r2SCAN+D3(BJ) gives a neutral lithium-site vacancy in ordered Na₀.₂₅Li₀.₇₅H [Pm3̄m, No. 221] (32-atom supercell, referenced to the pure elements) an E_form of 3.47 eV.